Calculated properties

| crystal | space group | system | functional | remark | defect formation energy [eV] |
|---|---|---|---|---|---|
| CdZn2SeTe2 | I-4m2 | neutral Se vacancy, 30-atom cell, from the pure elements | r²SCAN+SOC | doubtful: it includes the strain energy of another functional's geometry | 3.44 |
| MgPb2S2Se | P3m1 | V_S^0 defect (next to 6 Pb), 24-atom supercell, elemental reference states | BLYP | doubtful: it includes the strain energy of another functional's geometry | 1.68 |
| TiMo3Te8 | P-6m2 | neutral Ti interstitial, 36-atom cell, from the pure elements | LDA | doubtful: it includes the strain energy of another functional's geometry | 0.65 |
| MgSc2Hf | R-3m | Sc_Hf^0 defect, 36-atom supercell, elemental reference states | r²SCAN+rVV10 | - | 0.00 |
| Ca2Pt3NiSi4 | P-4m2 | Si_i^0 defect, 30-atom supercell, elemental reference states | r²SCAN+SOC | doubtful: it includes the strain energy of another functional's geometry | 1.54 |
| RbMgAuTe2 | C2/m | neutral Rb vacancy, 30-atom cell, from the pure elements | HSE06 | doubtful: it includes the strain energy of another functional's geometry | 3.36 |
| Hf3Au2CuAl3 | P31m | V_Al^0 defect, 27-atom supercell, elemental reference states | HSE06 | doubtful: it includes the strain energy of another functional's geometry | 2.49 |
| SrNiGe2 | R-3m | V_Sr^0 defect, 32-atom supercell, elemental reference states | MS-B86bl | doubtful: it includes the strain energy of another functional's geometry | 2.67 |
| ScInGaN3 | C2 | Sc_In^0 defect (site 1 of 2), 36-atom supercell, elemental reference states | r²SCAN+rVV10+SOC | doubtful: it includes the strain energy of another functional's geometry | -4.41 |
| In5Al2PAs6 | Imm2 | neutral H interstitial, 28-atom cell, from the pure elements | LDA | doubtful: it includes the strain energy of another functional's geometry | 1.35 |
| La3Rh7Au2 | C2/m | V_Au^0 defect, 36-atom supercell, elemental reference states | HSE06 | doubtful: it includes the strain energy of another functional's geometry | 1.38 |
| Zn2In3AlO8 | R-3m | Al_In^0 defect, 28-atom supercell, elemental reference states | r²SCAN+D3(BJ)-ATM | - | -3.53 |
| FrNbOBr4 | C2 | V_Fr^0 defect, 35-atom supercell, elemental reference states | optPBE-vdW | doubtful: it includes the strain energy of another functional's geometry | 4.53 |
| Sc3SeS2 | Immm | V_Se^0 defect, 30-atom supercell, elemental reference states | HSE06 | doubtful: it includes the strain energy of another functional's geometry | 3.57 |
| HfZr3SeTe7 | Pm | neutral Te vacancy (site 5 of 7), 24-atom cell, from the pure elements | r²SCAN+D3(BJ) | - | 3.35 |
| Ba2Pd3In | R-3m | In_Ba^0 defect, 24-atom supercell, elemental reference states | SevenNet-0 (machine-learned potential) | - | 0.43 |
| Ni3AuIn2 | P-6m2 | Au_In^0 defect (9-fold site), 36-atom supercell, elemental reference states | LDA | doubtful: it includes the strain energy of another functional's geometry | 1.57 |
| half-Heusler NbCoGe | - | V_Ge^0 defect, 48-atom supercell, elemental reference states | PBEsol | - | 5.66 |
| YPd2Si | P6_3/mmc | Pd_i^0 defect, 32-atom supercell, elemental reference states | HSE06 | doubtful: it includes the strain energy of another functional's geometry | -0.50 |
| La2Pd3NiGa2 | P3m1 | Pd_i^0 defect, 32-atom supercell, elemental reference states | PBEsol | doubtful: a label or description may not fit the structure that was computed | -0.45 |
| Y2PtAl | P4/mmm | Pt_Al^0 defect, 32-atom supercell, elemental reference states | r²SCAN+SOC | doubtful: it includes the strain energy of another functional's geometry | -1.38 |
| TiTaWRu | P4mm | V_Ta^0 defect, 32-atom supercell, elemental reference states | r2SCAN | - | 4.56 |
| Pd5HgSe | P4/mmm | V_Pd^0 defect (12-fold site), 28-atom supercell, elemental reference states | r²SCAN+SOC | - | 1.16 |
| Sr3Fe2O4Cl2 | I4/mmm | H_i^0 defect, 33-atom supercell, elemental reference states | r2SCAN | - | 1.11 |